Relaxed structures from a DFT study of interstitial Al in Ge4Se3S (P-1)

They can include metastable forms and reference structures, such as a clean host or a free molecule. Learned potentials proposed many of the starting structures, and made any amorphous part.

A periodic cell (AlGe32S8Se24, charge +3), relaxed in r2SCAN+rVV10:
65
Lattice="-11.7588 0.0165 -0.0215 3.5389 -2.9523 -10.8487 -3.7098 -11.5476 0.0072" pbc="T T T"
Ge -11.846 -13.372 -9.539
Ge -1.106 -7.668 -9.459
Ge -5.884 -13.414 -9.431
Ge -9.372 -10.526 -9.376
Ge -3.511 -10.525 -9.433
Ge -6.975 -7.701 -9.419
Ge 1.274 -4.793 -9.396
Se -2.57 -13.795 -9.211
Se -6.013 -10.899 -9.151
Se -0.146 -10.883 -9.183
Se -9.484 -8.003 -9.166
Se -3.619 -7.983 -9.195
Se -1.249 -5.132 -9.194
Se -8.423 -13.72 -9.098
Se -7.166 -5.146 -9.096
Al -4.878 -4.534 -8.835
S -3.055 -10.886 -7.052
S -8.944 -10.843 -6.993
Se -0.701 -7.994 -6.952
S -10.075 -5.11 -7.012
Se -7.665 -2.2 -6.972
Se -6.546 -8.012 -6.926
S -3.993 -5.231 -6.9
Se -1.743 -2.225 -6.935
Ge -2.961 -13.289 -6.745
Ge -0.683 -10.524 -6.716
Ge -4.006 -7.707 -6.678
Ge -9.953 -7.535 -6.676
Ge -1.562 -4.774 -6.688
Ge -8.855 -13.214 -6.595
Ge -6.54 -10.539 -6.649
Ge -7.723 -4.756 -6.594
Ge -12.626 -12.787 -4.631
Ge -5.168 -4.173 -4.432
Ge -7.869 -6.921 -4.163
Ge -3.058 -1.268 -4.171
Ge -4.417 -9.771 -4.052
Ge -10.317 -9.599 -4.061
Ge -2.059 -6.977 -4.079
Ge 0.358 -3.999 -4.087
Se -10.188 -12.219 -3.965
S -8.908 -3.606 -3.942
Se -5.333 -6.65 -3.822
Se -11.29 -6.508 -3.786
S -2.856 -3.67 -3.802
Se -4.323 -12.325 -3.728
S -2.031 -9.376 -3.703
S -7.931 -9.293 -3.727
Se -5.691 -3.793 -1.885
Se -9.536 -0.602 -1.862
Ge -8.133 -3.962 -1.817
Ge -5.958 -1.377 -1.734
Se -4.96 -9.446 -1.555
Se -10.79 -9.319 -1.557
Se -2.45 -6.528 -1.561
Se -8.381 -6.33 -1.554
Se -11.722 -3.636 -1.592
Se -3.677 -0.67 -1.548
Ge -7.502 -9.641 -1.354
Ge -2.502 -3.997 -1.366
Ge -13.31 -9.573 -1.35
Ge -4.962 -6.908 -1.255
Ge -10.942 -6.754 -1.264
Ge -0.216 -1.154 -1.232
Ge -8.051 -1.855 -0.428

A periodic cell (AlGe72S18Se54, charge +3), relaxed in r2SCAN+rVV10:
145
Lattice="7.2487 8.5952 -10.8559 7.1351 8.7137 10.8612 10.3895 -8.62 10.8881" pbc="T T T"
S 5.538 6.353 -7.114
Se 7.87 9.289 -7.01
Ge 7.923 6.738 -6.771
Ge 7.679 4.527 -4.261
Se 4.3 5.045 -4.099
Ge 10.038 7.585 -4.135
Se 9.037 10.805 -3.875
Se 10.134 5.026 -3.848
S 12.421 7.954 -3.808
Se 5.028 1.932 -2.018
Ge 2.588 1.772 -1.903
Ge 4.77 4.35 -1.846
Se 10.709 2.117 -1.666
Se 7.058 5.055 -1.656
Se 9.463 7.91 -1.654
Se 11.943 10.829 -1.661
Se 13.044 5.055 -1.64
Ge 8.195 1.773 -1.504
Ge 6.921 7.676 -1.486
Ge 11.8 13.38 -1.459
Ge 14.024 1.802 -1.436
Ge 12.861 7.602 -1.443
Ge 9.425 10.459 -1.376
Ge 10.559 4.639 -1.339
Ge 6.079 1.049 1.333
Ge 11.951 1.029 1.32
Ge 10.869 6.796 1.303
Ge 16.747 6.817 1.348
Ge 15.685 12.598 1.308
Ge 17.853 0.999 1.399
Ge 8.48 3.912 1.364
Ge 14.355 3.892 1.427
Ge 13.332 9.657 1.391
Se 15.341 0.648 1.634
Se 3.558 0.73 1.568
Se 9.442 0.677 1.582
Se 5.939 3.585 1.57
Se 11.838 3.56 1.608
Se 14.229 6.436 1.6
Se 8.349 6.452 1.579
Se 10.812 9.339 1.582
Se 16.674 9.36 1.612
Se 13.169 12.196 1.557
Se 15.577 15.137 1.599
Se 17.633 3.554 1.73
S 8.904 3.55 3.744
S 4.136 -2.173 3.752
S 10.011 -2.221 3.753
Se 6.478 0.722 3.823
Se 12.349 0.682 3.84
S 14.736 3.529 3.82
Se 5.428 6.477 3.845
Se 11.276 6.461 3.812
S 7.898 9.306 3.76
S 13.806 9.273 3.787
Se 10.246 12.208 3.79
Se 16.093 12.256 3.82
S 3.134 3.507 3.859
Se 17.106 6.511 3.872
Ge 12.799 12.65 4.026
Ge 6.524 -1.828 4.091
Ge 12.382 -1.848 4.063
Ge 3.157 1.04 4.07
Ge 9.002 1.132 4.075
Ge 14.87 1.098 4.119
Ge 5.551 3.929 4.077
Ge 11.288 3.909 4.096
Ge 13.82 6.824 4.095
Ge 7.954 6.873 4.074
Ge 10.281 9.628 4.054
Ge 16.204 9.691 4.106
Ge 17.078 3.952 4.257
Ge 19.618 7.013 4.267
Ge 12.256 -4.121 6.142
Ge 12.706 10.284 6.26
Ge 10.003 7.506 6.632
Ge 6.24 -3.996 6.716
Ge 8.657 -0.991 6.741
Ge 14.543 -0.932 6.72
Ge 5.134 1.79 6.716
Ge 11.024 1.778 6.718
Ge 16.901 1.813 6.737
Ge 13.511 4.691 6.691
Ge 19.375 4.733 6.74
Ge 7.6 4.772 6.726
Ge 15.851 7.521 6.692
Ge 18.353 10.512 6.688
S 8.952 10.837 6.833
Se 12.547 7.798 6.912
S 14.993 10.822 6.926
Se 8.748 -3.55 7.008
S 16.917 -0.623 7.034
Se 13.562 2.127 7.015
Se 7.663 2.224 6.992
S 15.896 5.093 7.024
Se 6.577 7.985 6.954
Se 18.376 7.953 6.981
S 11.054 -0.637 7.073
S 9.994 5.132 7.061
S 21.761 5.104 7.059
S 20.741 10.883 7.05
Se 11.577 -3.485 8.909
Se 9.334 -6.463 9.199
Se 8.139 -0.658 9.223
Se 14.057 -0.742 9.221
Se 10.58 2.228 9.22
Se 16.475 2.209 9.235
Se 13.009 5.023 9.197
Se 18.851 5.079 9.226
Se 7.083 5.166 9.21
Se 15.435 7.95 9.196
Se 21.284 7.975 9.226
Se 9.48 8.106 9.219
Ge 11.529 -0.925 9.433
Ge 10.481 4.757 9.434
Ge 16.32 4.759 9.412
Ge 9.086 -3.956 9.503
Ge 13.972 1.823 9.526
Ge 8.057 1.879 9.491
Ge 12.938 7.551 9.465
Ge 18.768 7.613 9.503
Ge 6.894 7.702 9.463
Ge 13.062 -4.725 10.365
Ge 20.149 3.992 12.148
Ge 14.295 4.001 12.176
Ge 10.848 6.886 12.236
Ge 16.715 6.853 12.235
Ge 15.417 -1.8 12.252
Ge 11.945 1.122 12.292
Ge 17.843 1.051 12.28
Ge 22.625 6.822 12.27
Se 15.32 0.729 12.504
Se 17.664 3.605 12.451
Se 11.787 3.659 12.462
Se 14.195 6.529 12.456
Se 20.087 6.508 12.472
Se 12.864 -2.05 12.577
Al 12.668 -4.409 12.812
S 12.369 0.812 14.682
Se 14.715 3.663 14.696
Ge 17.213 4.077 14.906
Ge 14.774 1.116 14.988
Ge 11.359 4.119 14.953
Ge 14.437 -1.075 17.586
Ge 16.858 1.893 17.557
